{"compound": "rhombohedral ZnSi₂Te", "space_group": "#160", "system": "temperature: 300", "method": "r2SCAN+rVV10", "lattice thermal conductivity along the most conductive direction at room temperature (BTE, r2SCAN) [W/m·K]": 24.21, "κ_L (avg., isotopically pure, 300 K, r2SCAN-BTE) [W/m·K]": 22.66, "Γ_4ph/Γ_total of heat-carrying phonons at room temperature (r2SCAN, BTE) [%]": 14.3, "cutoff MFP giving half of the total lattice thermal conductivity at room temperature by the BTE with the r2SCAN meta-GGA [nm]": 60.8, "lattice thermal conductivity along the a axis at room temperature from the Boltzmann transport equation with r2SCAN [W/m·K]": 24.21, "r2SCAN lattice thermal conductivity κ_L in the b direction at room temperature from the phonon Boltzmann equation [W/m·K]": 24.21}
{"compound": "cubic MgPo", "space_group": "#216", "method": "HSE06", "calculated minimum vertical gap between the valence and conduction bands [eV]": 1.88}
{"compound": "cubic Ac₄Si₃", "space_group": "#220", "method": "HSE06", "calculated E_g [eV]": 0.0}
{"compound": "monoclinic Co₂Fe₃Se₁₃", "space_group": "#15", "method": "r2SCAN", "volume per atom [Å³/atom]": 18}
{"compound": "CaBeSiO4", "space_group": "Cc", "method": "r2SCAN", "volume per atom [Å³/atom]": 11}
{"compound": "tetragonal V₂Mo₃H", "space_group": "#119", "method": "PBEsol", "bulk modulus B [GPa]": 247}
{"compound": "monoclinic Li₂Tl₁₂TiNb₆O₂₄", "space_group": "#12", "method": "HSE06", "heat of formation [eV per atom]": -1.9}
{"compound": "Cu2BeTiSe4", "space_group": "P-42m", "method": "r2SCAN", "magnetization M [μ_B/atom]": 0.0}
{"compound": "orthorhombic Zn₂SiS₂", "space_group": "#31", "method": "r2SCAN", "elastic shear modulus [GPa]": 41, "E [GPa]": 104}
{"compound": "HgIn4Te3", "space_group": "P2/c", "method": "isotropic Eliashberg theory in r2SCAN", "T_c obtained from the isotropic Eliashberg equations with the r²SCAN functional [K]": 2.1}
{"compound": "hexagonal InAlO₃", "space_group": "#194", "method": "r2SCAN+rVV10", "bulk modulus B [GPa]": 211}
{"compound": "tetragonal AgCuZnSiTe₄", "space_group": "#82", "method": "r2SCAN+rVV10", "crystal density [g/cm3]": 5.81, "formation energy with respect to competing phases [meV/atom]": 3, "E_coh per atom [eV per atom]": 3.18}
{"compound": "YTcRu", "space_group": "Ima2", "system": "(112) surface", "method": "r2SCAN", "γ_surf [J m-2]": 2.0}
{"compound": "orthorhombic LiPd₂Cu₂", "space_group": "#38", "method": "r2SCAN", "volume per atom [Å³/atom]": 13}
{"compound": "tetragonal Al₄Si₃O₁₂", "space_group": "#122", "system": "temperature: 300", "method": "Boltzmann equation in r2SCAN", "average lattice thermal conductivity at room temperature from the Boltzmann transport equation with r2SCAN [W/m·K]": 21.59, "κ_lat along the lowest-conductivity axis (T = 300 K, r²SCAN) [W/m·K]": 16.4, "κ_ph anisotropy ratio (max/min, 300 K, r2SCAN-BTE)": 1.47, "mean relative phonon linewidth at room temperature (BTE, r2SCAN) [%]": 0.65, "fractional contribution of intermode tunnelling to κ_ph at room temperature from the phonon Boltzmann equation in r2SCAN [%]": 4.63}
{"compound": "Al2S3", "space_group": "Cc", "method": "r2SCAN+rVV10", "magnetization M [μ_B/atom]": 0.0}